Simulation summary

- tetragonal Rb2OsO4 (101) surface (I-42m, tetragonal), film thickness 5.1 Å: DFT-PBEsol electron affinity χ 2.37 eV